Calculated properties

transition-state theory on HSE06-D3(BJ)//r2SCAN+rVV10 run on methylated amorphous SiO2 (a model of SiOCH), with 2.8 Si-CH3 and 1.4 OH per nm², reaction O-H* + MoOF4 → O-MoOF3* + HF, 1.45 nm² cell, gas at 10 Pa (remark: not checked against measurements; one patch of a glass that a learned potential made; the slab may have a lower form) finished: E_a for desorption of the gaseous product (Arrhenius, 250 °C) = 0.34 eV, decadic logarithm of the rate constant for release of the gaseous product from the surface in s⁻¹ at 250 °C = 12.9
transition-state theory on optB88-vdW//r2SCAN+rVV10 run on β-Si3N4(0001) with mixed OH/NH termination (6.0 and 6.0 groups per nm², respectively), reaction OH* + Hacac → acac* + H2O (Hacac = acetylacetone (enol)), 1.50 nm² cell, gas at 10 Pa (remark: not checked against measurements; the slab has a lower form) finished: E_a for desorption of the gaseous product (Arrhenius, 250 °C) = 0.32 eV, decadic logarithm of the rate constant for release of the gaseous product from the surface in s⁻¹ at 250 °C = 12.7